Computed values

- monoclinic SrLa₃NiCoO₈ [Pm, No. 6]: r²SCAN+U nearest neighbours (Co–O) 1.86 Å, nearest neighbours (Ni–O) 1.96 Å, nearest neighbours (La–O) 2.32 Å, nearest neighbours (Sr–O) 2.48 Å
- tetragonal Sc₄PtCu₃ [P4/mmm, No. 123]: r²SCAN nearest neighbours (Sc–Cu) 2.81 Å, nearest neighbours (Sc–Pt) 2.82 Å
- Nb2CuGa [P4/mmm]: r²SCAN nearest neighbours (Nb–Cu) 2.79 Å, nearest neighbours (Nb–Ga) 2.79 Å
- Nb2Fe3Rh [P63/mmc]: r²SCAN nearest neighbours (Fe–Fe) 2.36 Å, nearest neighbours (Fe–Rh) 2.51 Å, nearest neighbours (Nb–Fe) 2.85 Å
- orthorhombic SrCa₂ZnO₄ [Cmcm, No. 63]: r²SCAN nearest neighbours (Zn–O) 1.94 Å, nearest neighbours (Ca–O) 2.28 Å, nearest neighbours (Sr–O) 2.60 Å
- MgRh2P [Cmcm]: r²SCAN nearest neighbours (Rh–P) 2.36 Å, nearest neighbours (Mg–Rh) 2.77 Å
- Hf2ZnB2 [Cmmm]: r²SCAN nearest neighbours (B–B) 1.78 Å, nearest neighbours (Hf–B) 2.46 Å, nearest neighbours (Zn–B) 2.60 Å
- tetragonal YSc₂Mg [P4mm, No. 99]: r²SCAN nearest neighbours (Sc–Mg) 3.16 Å, nearest neighbours (Sc–Sc) 3.19 Å, nearest neighbours (Y–Mg) 3.37 Å